First-principles data

- MFM capacitor at V = 0 (film: Pca21 Hf0.5Zr0.5O2 (001), both electrodes: W (110)), 8 cation planes thick, ordered alloy, bcc W strained to fit the film, abrupt single-domain model, polarization counted from cubic fluorite, with W in place of all the outermost cations and 1 O added for each outermost cation at its top interface, polarized toward the top interface, planes counted from the interface that the polarization points away from: r2SCAN+rVV10 (remark: not checked against measurements) out-of-plane polar cation-anion offset in cation plane 2 0.27 Å, out-of-plane polar cation-anion offset in cation plane 3 0.29 Å, out-of-plane polar cation-anion offset in cation plane 4 0.29 Å, out-of-plane polar cation-anion offset in cation plane 5 0.29 Å, out-of-plane polar cation-anion offset in cation plane 6 0.30 Å, out-of-plane polar cation-anion offset in cation plane 7 0.31 Å